DFT results

When ML SnTe (structure type: SnS) (-2% uniaxial armchair strain, no in-plane Poisson relaxation, optimization started from the polar phase) is calculated with GGA-PBEsol (remark: not checked against measurements; it has no polar well), the lattice constant along the armchair axis is 4.384 Å, the lattice constant along the zigzag axis is 4.473 Å, the thickness between its outer atomic planes is 3.18 Å, the polar displacement of the metals along the armchair axis is -0.001 Å, the 2D stress along the armchair axis (positive if tensile) is -1.03 N/m and the 2D stress along the zigzag axis (positive if tensile) is -0.58 N/m. We ran rev-vdW-DF2 with HSE06 band edges on aluminum replacing silicon in 4H-SiC in P6$_3$mc (2b site, 4 C neighbours, mean distance 1.89 Å, μ$_i$ = μ$_i$(elemental phase)) (remark: not checked against measurements) and found that its formation energy with Fermi level in mid gap is 0.77 eV and its most stable charge with Fermi level in mid gap is -1 e. We ran RPBE on a Si dangling bond (backed by three Si) near the interface of HfO2 on Si(001) (0.7 Å into the Si from interface 2, the lower (001) face of Si against HfO2, total charge 0, reaction: Si• + NH3 → Si-NH2 + H) (remark: one path at one site in one model; the released atom ends up bonded, not free; more than one step, with one saddle converged; not checked against measurements) and found that its forward barrier is 1.06 eV and its reverse barrier is 1.15 eV. When HCHO adsorbed on the clean Rh(111) surface (associative (non-dissociative) adsorption at 1.01 nm⁻²) is calculated with rev-vdW-DF2 (remark: the same calculation in r2SCAN+rVV10 missed its lab check), the adsorption energy (negative if bound) is -1.14 eV.